PBE run on NiCu2Al4 (#160), neutral Ni-on-Al antisite (site 2 of 4), 28-atom cell (remark: doubtful: the cell, or its vacuum, may be too small for this result) finished: avg. 1NN radial relaxation around the defect (+ outward, − inward) = -0.046 angstrom
SevenNet-l3i5 (machine-learned potential) run on Sr2TiTaO6 (#123), Ba-on-Sr substitution, 1 in 8 finished: substitution energy = 0.17 eV
r²SCAN run on TiNbAlC (#164), (11-20) face, 6.1 Å film finished: D(E) averaged from about 0.2 eV below to about 0.2 eV above EF = 0.619 states/eV per atom
PBEsol run on Sc2BC2 (Fmmm) finished: D(E) averaged from about 0.4 eV below to about 0.4 eV above EF = 0.357 states/eV per atom